Simulation summary

## SnSi3C2Ge2 in R3m, no. 160, Ga_{Sn} defect, site fraction 1/4
PET-OMAD-S (machine-learned potential) results
substitution energy E_sub: -0.5 eV

## SiGe3N4O2 in P1, no. 1, S_{N} defect (site 2 of 4), site fraction 1/12
LDA results
remark: doubtful: it includes the strain energy of another functional's geometry
substitution energy E_sub: 3.2 eV

## CaC2-II, P_{C} defect, site fraction 1/16
PET-OMat-S (machine-learned potential) results
substitution energy E_sub: 0.9 eV

## NaCl-type SnP, Cd_{Sn} defect, site fraction 1/16
PBEsol results
substitution energy E_sub: 0.2 eV

## IrPt in Pmmn, no. 59, Au_{Pt} defect, site fraction 1/16
PBE results
remark: doubtful: it includes the strain energy of another functional's geometry
substitution energy E_sub: 0.8 eV

## TiNbH4 in R-3m, no. 166, Mo_{Ti} defect, site fraction 1/4
PBEsol results
substitution energy E_sub: 1.6 eV

## Zn6S5Se in P3m1, Br substituting for S (site 4 of 5), 1 in 15
PBEsol results
substitution energy E_sub: 1.9 eV

## corundum (Al2O3), P_{O} defect, site fraction 1/24
PBEsol results
remark: doubtful: it includes the strain energy of another functional's geometry
substitution energy E_sub: 10.3 eV